r2SCAN+U gives the (110) facet of cubic Ba2NiRhO6 (space group Fm-3m) (terminated by 2 O over Ba2NiRhO2, from the bulk band edges) a valence band maximum below the vacuum level of 6.1 eV.